[r2SCAN] VWFe2 (P4/mmm): elastic constant C11 = 289 GPa, elastic constant C12 = 109 GPa, elastic constant C13 = 135 GPa, elastic constant C33 = 282 GPa, elastic constant C44 = 101 GPa, elastic constant C66 = 84.8 GPa